Crystal; Symmetry; System; Method; Density of states within about 0.4 eV of the Fermi energy [states/eV per atom]
Ti2ZrHfAs2; I4mm, tetragonal; point defect As_Zr^{×}, simulation box of 30 atoms; r2SCAN; 0.552
AlGa5N3As3; P31m, trigonal; -; r2SCAN+SOC; 0.105